{"formula": "rutile SnO2", "sg": "P42/mnm", "case": "vacancy of O next to a vacancy of Sn, charge -1, spin 1/2, about C1 symmetry, nucleus: O with 3 Sn at 2.07 to 2.08 Å, 2.63 Å from the atom with the most spin", "xc": "DD-PBE0 on HSE06 geometries", "isotropic part of the ¹⁷O hyperfine tensor [MHz]": -12.1, "anisotropic part b of the ¹⁷O hyperfine interaction (A∥ = a_iso + 2b) [MHz]": -11.1, "¹⁷O quadrupolar coupling constant CQ [MHz]": 5.82, "N↑ − N↓ in the atom's Voronoi cell [electrons]": 0.059}
{"formula": "clean monoclinic ZrO2(-111) surface", "case": "C atom (bonded to H and 2 C) of intact adsorbed hexafluoroacetylacetone (enol), coverage = 0.75/nm2", "xc": "r²SCAN ΔSCF on r²SCAN+rVV10 geometries", "remark": "not checked against measurements; at best metastable, as a reacted form is lower", "C 1s core-level shift relative to C bonded to H and 2 C in gas-phase Hhfac [eV]": -2.32, "initial-state part of the C 1s shift (relative to C bonded to H and 2 C in gaseous Hhfac) [eV]": -0.82, "final-state (screening) part of the C 1s shift (relative to C bonded to H and 2 C in gaseous Hhfac) [eV]": -1.50}